At the ωB97M-V//ωB97X-D3(BJ) level, the gas-phase ligand exchange Rh(EtCp)(chd) + Al(CH3)3 → Rh(CH3)(chd) + Al(EtCp)(CH3)2 (chd: 1,3-cyclohexadiene) shows an Eckart tunnelling correction κ for the highest-energy TS at 100 °C of 1, an Eckart tunnelling correction κ for the highest-energy TS at 200 °C of 1, an Eckart tunnelling correction κ for the highest-energy TS at 300 °C of 1 and an Eckart tunnelling correction κ for the highest-energy TS at 400 °C of 1.
According to ωB97M-V//ωB97X-D3(BJ), the metathesis reaction GaF3 + SiH(CH3)3 → GaHF2 + SiF(CH3)3 in the gas phase has an Eckart tunnelling correction κ for the highest-energy TS at 100 °C of 1, an Eckart tunnelling correction κ for the highest-energy TS at 200 °C of 1, an Eckart tunnelling correction κ for the highest-energy TS at 300 °C of 1 and an Eckart tunnelling correction κ for the highest-energy TS at 400 °C of 1.
At the ωB97M-V//ωB97X-D3(BJ) level, the gas-phase ligand exchange NbH3Cp2 + Al(CH3)3 → NbH3(CH3)Cp + Al(CH3)2Cp shows an Eckart tunnelling correction κ for the highest-energy TS at 100 °C of 1, an Eckart tunnelling correction κ for the highest-energy TS at 200 °C of 1, an Eckart tunnelling correction κ for the highest-energy TS at 300 °C of 1 and an Eckart tunnelling correction κ for the highest-energy TS at 400 °C of 1.
At the ωB97M-V//ωB97X-D3(BJ) level, the protolytic elimination of HF from WO(CH3O)2F2 + CH3OH to form WO(CH3O)3F in the gas phase shows an Eckart tunnelling correction κ for the highest-energy TS at 100 °C of 1, an Eckart tunnelling correction κ for the highest-energy TS at 200 °C of 1, an Eckart tunnelling correction κ for the highest-energy TS at 300 °C of 1 and an Eckart tunnelling correction κ for the highest-energy TS at 400 °C of 1.
According to ωB97M-V//ωB97X-D3(BJ), the protolytic elimination of HBr from MoO2BrF + HF to form MoO2F2 in the gas phase has an Eckart tunnelling correction κ for the highest-energy TS at 100 °C of 1.3, an Eckart tunnelling correction κ for the highest-energy TS at 200 °C of 1.2, an Eckart tunnelling correction κ for the highest-energy TS at 300 °C of 1.1 and an Eckart tunnelling correction κ for the highest-energy TS at 400 °C of 1.1.
According to ωB97M-V//ωB97X-D3(BJ), the metathesis reaction CoCl2 + SiH2I2 → CoClI + SiH2ClI in the gas phase has an Eckart tunnelling correction κ for the highest-energy TS at 100 °C of 1, an Eckart tunnelling correction κ for the highest-energy TS at 200 °C of 1, an Eckart tunnelling correction κ for the highest-energy TS at 300 °C of 1 and an Eckart tunnelling correction κ for the highest-energy TS at 400 °C of 1.
According to ωB97M-V//ωB97X-D3(BJ), gas-phase abstraction from Ta(CH3)3Cl2 by atomic oxygen to form Ta(CH2)(CH3)2Cl2 and OH has an Eckart tunnelling correction κ for the highest-energy TS at 100 °C of 1, an Eckart tunnelling correction κ for the highest-energy TS at 200 °C of 1, an Eckart tunnelling correction κ for the highest-energy TS at 300 °C of 1 and an Eckart tunnelling correction κ for the highest-energy TS at 400 °C of 1.
According to ωB97M-V//ωB97X-D3(BJ), the gas-phase reaction CrO2Cl2 + (CH3)3CNH2 → CrO2((CH3)3CNH)Cl + HCl has an Eckart tunnelling correction κ for the highest-energy TS at 100 °C of 1.1, an Eckart tunnelling correction κ for the highest-energy TS at 200 °C of 1.1, an Eckart tunnelling correction κ for the highest-energy TS at 300 °C of 1.1 and an Eckart tunnelling correction κ for the highest-energy TS at 400 °C of 1.
According to ωB97M-V//ωB97X-D3(BJ), the silyl-transfer reaction CoCl2 + SiH2Cl2 → Co(SiHCl2)Cl + HCl in the gas phase has an Eckart tunnelling correction κ for the highest-energy TS at 100 °C of 1, an Eckart tunnelling correction κ for the highest-energy TS at 200 °C of 1, an Eckart tunnelling correction κ for the highest-energy TS at 300 °C of 1 and an Eckart tunnelling correction κ for the highest-energy TS at 400 °C of 1.
According to ωB97M-V//ωB97X-D3(BJ), the metathesis reaction Ga(CH3)3 + SiF4 → Ga(CH3)2F + SiF3CH3 in the gas phase has an Eckart tunnelling correction κ for the highest-energy TS at 100 °C of 1, an Eckart tunnelling correction κ for the highest-energy TS at 200 °C of 1, an Eckart tunnelling correction κ for the highest-energy TS at 300 °C of 1 and an Eckart tunnelling correction κ for the highest-energy TS at 400 °C of 1.
According to ωB97M-V//ωB97X-D3(BJ), the gas-phase addition OsO4 + SiH2Cl2 → OsO3(SiH2ClO)Cl has an Eckart tunnelling correction κ for the highest-energy TS at 100 °C of 1, an Eckart tunnelling correction κ for the highest-energy TS at 200 °C of 1, an Eckart tunnelling correction κ for the highest-energy TS at 300 °C of 1 and an Eckart tunnelling correction κ for the highest-energy TS at 400 °C of 1.
At the ωB97M-V//ωB97X-D3(BJ) level, the gas-phase protolysis Pt(CH3)2(CO)2 + N2H4 → Pt(NH2NH)(CH3)(CO)2 + CH4 shows an Eckart tunnelling correction κ for the highest-energy TS at 100 °C of 9.5, an Eckart tunnelling correction κ for the highest-energy TS at 200 °C of 3.2, an Eckart tunnelling correction κ for the highest-energy TS at 300 °C of 2.1 and an Eckart tunnelling correction κ for the highest-energy TS at 400 °C of 1.7.